When Sn$_4$SeS$_5$ [C2/m] is calculated with r²SCAN+rVV10, the mean Bader charge (Sn) is 1.31 e, the mean Bader charge (Se) is -0.85 e and the mean Bader charge (S) is -0.88 e. We ran r²SCAN+rVV10 on Rb3PbPu3S8 [R-3m] and found that its formation energy is -1.65 eV/atom. We ran r2SCAN on Pd$_2$Rh$_2$La$_5$ [Cmce] and found that its plasma frequency is 2.29 eV, its rms Fermi velocity is 3.21 ×10⁵ m/s, its resistivity times mean free path is 31.9 ×10⁻¹⁶ Ω m², its lowest plasma frequency is 1.77 eV, its highest plasma frequency is 2.65 eV and its resistivity times mean free path along best axis is 25.2 ×10⁻¹⁶ Ω m². We ran r2SCAN on the La-Sc-Mg compound La2ScMg [P4/mmm, No. 123] and found that its wavelength (dip in reflectance) is 480 nm and its reflectance (dip in reflectance) is 53 %.